orthorhombic BaMgF$_{4}$ (barium magnesium tetrafluoride) (Cmc2$_{1}$, #36), (010) surface, 21.9 Å slab; HSE06; E$_{vac}$ − E$_{VBM}$: 9.41 eV
rhombohedral Sn$_{2}$Ni$_{2}$Cu$_{3}$Ag(11-20) surface (R-3m, #166), 10.7 Å slab; HSE06; work function Φ: 4.54 eV
orthorhombic Re$_{3}$Ti$_{5}$ (Pmm2, #25); PBEsol; bulk modulus K: 187 GPa
hexagonal CoTi$_{3}$Zr$_{3}$Se$_{2}$ (P-62m, #189); LDA; computed band gap: 0.00 eV